Q: What does derived from the RPA on the volume (on r2SCAN's orbitals) give for LaTh4N5 (I4/m)?
A: The mass of Th per volume by the RPA is 8.88 g/cm³.

Q: What does derived from the RPA on the volume (on r2SCAN's orbitals) give for ThSi (thorium silicide) (Cmcm)?
A: The mass of Th per volume by the RPA is 7.97 g/cm³.